## trigonal WVS3Se (P3m1, No. 156)
LDA results
remark: doubtful
volume: 17.0 Å³ per atom

## monoclinic CaZrHf2O7 (C2, No. 5), +1% isotropic strain within the (001) plane
r²SCAN results
energy relative to the unstrained cell: 1.837 meV/atom
mean in-plane stress, positive in tension: 1.890 GPa

## rhombohedral Mg6HgO7 (R-3m, No. 166)
TASK results
calculated smallest direct gap: 2.102 eV

## YInS2 (R-3m)
HSE03 results
volume: 25.7 Å³ per atom